Within DFT (PBEsol), rock-salt BeO (stress-free, space group Fm-3m, pseudocubic axes a ≤ b ≤ c, single domain at 0 K and fixed strain) (remark: not checked against measurements; the rock-salt cell is probably only metastable; the soft mode is very sensitive to the pseudopotentials) is found to have a large-signal permittivity along c over ±1 MV/cm of 162, an induced dipole moment per unit volume along c in a 1 MV/cm field of 14.22 μC cm⁻² and a stored energy density at 1 MV/cm along the c axis of 6.22 J/cm³.
A Zn atom (bonded to 4 O; 3.45 Å from the defect) at an O vacancy (charge 0; the missing O was bonded to 2 In and 2 Zn; nearest metals In at 1.7 Å, Zn at 1.8 Å, In at 2.4 Å, Ga at 3.0 Å and Zn at 3.5 Å) in amorphous InGaZnO4 was studied in DFT (r2SCAN) (remark: not checked against measurements; a learned potential made the glass; includes a lasting rearrangement of the glass; with the core hole its sign may differ), where its Zn 1s binding energy shift in the initial-state approximation, relative to the Zn mean in the pristine film equals 0.23 eV and its initial-state zinc 1s core-electron binding energy minus that of the same atom without the defect equals -0.12 eV.
A Zr atom (in C11H24N3Zr; bonded to 3 N and 5 C, and to O of the surface) of reacted ZrCp(NMe2)3 (turned into C11H24N3Zr (with H from the slab, on O)) on amorphous SiO<sub>2</sub> with 4.1 OH groups/nm² (0.69 nm⁻² coverage) was studied in r2SCAN ΔSCF on r2SCAN+rVV10 geometries (remark: not checked against measurements; one small patch, and a learned potential made the glass; the surface is metastable, as it has a lower form; other products may be lower; less sure for a transition metal in a compound), where its core-level Zr 3d5/2 binding-energy shift (relative to Zr bonded to 3 N and 5 C in gaseous ZrCp(NMe2)3) equals 0.49 eV, its initial-state part of the Zr 3d5/2 shift (relative to Zr bonded to 3 N and 5 C in gaseous ZrCp(NMe2)3) equals 0.96 eV and its final-state (screening) part of the Zr 3d5/2 shift (relative to Zr bonded to 3 N and 5 C in gaseous ZrCp(NMe2)3) equals -0.47 eV.
A W interstitial in ferroelectric orthorhombic hafnium oxide was studied in r2SCAN with HSE06 band edges (remark: a lower state may be missing; an unsure finite-size correction; a charge may not be stable; such peaks were too low in GaN), where its vertical emission energy for radiative electron capture by the +4 state equals 2.52 eV.
Within DFT (r2SCAN), polar orthorhombic (Pca21) ZrO<sub>2</sub> with Zn on 6.25% of the cation sites and compensating vacancies on 3.12% of the O sites (fully relaxed, one Zr<sub>30</sub>Zn<sub>2</sub>O<sub>62</sub> SQS, uniform switching through the tetragonal P4_2/nmc structure) (remark: not checked against measurements) is found to have a polarization switching barrier of 14.4 meV per formula unit, a total energy change on polarization reversal with the dopant configuration frozen of 1.1 meV per formula unit and a half the switched polarization along c of 42.8 μC cm⁻².
An As interstitial in silicon (Si) (total magnetization (μB): 0 for q = +1, 1 for q = 0) was studied in DD-r2SCAN (remark: one vibration describes it poorly; such barriers missed their lab check, and real ones can be far lower), where its non-radiative electron-capture barrier by Marcus theory, starting from charge state +1 equals 0.25 eV, its E<sub>b</sub>,p (classical, CC diagram, q = 0 before capture) equals 0.00 eV and its Marcus barrier for hole capture in charge state 0 equals 0.00 eV.
RuO3(OH) adsorbed on Ru(10-11) was studied in rev-vdW-DF2 (remark: a bond is so stretched that an adsorbate may be little more than its pieces), where its total net Bader charge summed over the adsorbate atoms equals -2.01 e, its ΔWF on adsorption, 0.93 nm² per adsorbate equals -0.07 eV and its wavenumber of the stiffest harmonic adsorbate mode equals 3566 cm⁻¹.
CH<sub>2</sub>N_ads → CH<sub>2</sub>_ads + N_ads on silicon-terminated CoSi<sub>2</sub>(111) was studied in optB88-vdW//rev-vdW-DF2 (remark: the same calculation in rev-vdW-DF2 missed its lab check), where its energy barrier for the surface reaction from the adsorbed initial state equals 1.87 eV.
a single Hf dopant replacing a host atom 5.4 Å under the Cu(100) surface was studied in r2SCAN+rVV10 on rescaled rev-vdW-DF2 geometries (remark: the same calculation in rev-vdW-DF2 missed its lab check on pure metals), where its Hf-for-Cu substitution energy vs. solid hafnium and copper equals 0.29 eV.
Within r2SCAN+rVV10, the etch step (*N)2(*NH)Zr(NH2) + HF(g) → (*N)2(*NH)ZrF + NH3(g) (HF replacing NH2; Zr in place of the reacting Si atom; the site also has a dative bond to *NH) on (0001) surface of β-Si<sub>3</sub>N<sub>4</sub> terminated by NH<sub>2</sub> (6.0 nm⁻²) and NH (6.0 nm⁻²) (1.50 nm² supercell) is found to have an equilibrium length of the product's new Zr-F bond of 1.98 Å.
Within B2GP-PLYP-D3(BJ)//ωB97X-D3(BJ), the gas-phase dissociative ionization e⁻ + Nb(NtBu) → Nb⁺ + NtBu + 2 e⁻ (remark: not checked against measurements; an atom's spin-orbit lowering may be too small) is found to have a thermochemical threshold at 0 K of 12.25 eV.
Within PBEsol ΔSCF on HSE06 geometries, a Hf atom (bonded to 5 O at 1.98 to 2.25 Å; 2.3 Å from the defect's centre; 2.0 Å into the amorphous HfO2 from the interface) at an O vacancy (charge +2; 3.1 Å into the amorphous HfO2 from the interface) in a stack of amorphous HfO2 on amorphous Al2O3 (remark: atoms' shifts narrowly missed their lab check; one small model of the interface; the frozen core made Hf's shifts 21% too large in test molecules) is found to have a ΔBE (Hf 4f, same atom, with defect minus without) of 1.15 eV, a Hf 4f ΔBE, initial-state part (with defect minus without, same atom) of 1.16 eV and a final-state contribution to the Hf 4f core-level shift relative to the same atom without the defect of -0.01 eV.
thermal atomic layer deposition of Ir on Ir(111) using IrCl(CO)<sub>3</sub>, HI and H<sub>2</sub>, pulsed in that order (doses: 10 Pa for 2 s then 100 Pa for 10 s then 100 Pa for 10 s, with 5 s purges) was studied in a mean-field microkinetic model on r2SCAN+rVV10//rev-vdW-DF2 (worse than guessing on published processes) (remark: this model missed its lab check; the model has no sink for the precursor's carbon, so any that stays limits growth; no growth of Ir; that may be false, as this functional puts deposition too far uphill), where its net Ir growth per cycle at 100 °C equals 0.061 atoms/nm².
Within DFT (LDA), wurtzite-type Zn<sub>0.67</sub>Mg<sub>0.33</sub>O with beryllium substituted on 8.33% of the cation sites (0 GPa, Zn<sub>28</sub>Mg<sub>16</sub>Be<sub>4</sub>O<sub>48</sub> quasirandom supercell, single configuration) (remark: not checked against measurements) is found to have a unit-cell edge length a of 3.162 Å and a c of 5.043 Å.
Within rev-vdW-DF2//r2SCAN+rVV10, the reaction InCp → In* + C5H5* (InCp = (cyclopentadienyl)indium) on amorphous Al<sub>2</sub>O<sub>3</sub> with 7.2 OH/nm² (1.11 nm² surface unit cell) (remark: r2SCAN+rVV10 missed its lab check on barriers; a higher saddle may lie on the way; one patch of a glass that a learned potential made; other bonds change too; the adsorbed molecule has a nearly broken bond; the slab has a lower form) is found to have a reaction barrier from the adsorbed state of 0.99 eV.
An H atom (of a hydroxyl; nearest O at 0.970 and 2.53 Å; its O has Ga at 1.97 Å (which has 5 O), Ga at 1.99 Å (6 O)) at interstitial H (charge +1; as a hydroxyl; nearest metals Ga at 2.5 Å, Ga at 2.5 Å, Ga at 2.7 Å, Ga at 3.3 Å and Ga at 3.5 Å) in amorphous In-Ga oxide (In:Ga = 1:2) was studied in DFT (r2SCAN) (remark: such values missed their lab check, which had only other elements; a learned potential made the glass), where its C_Q(²H) equals 0.288 MHz and its quadrupolar asymmetry parameter η<sub>Q</sub> equals 0.01.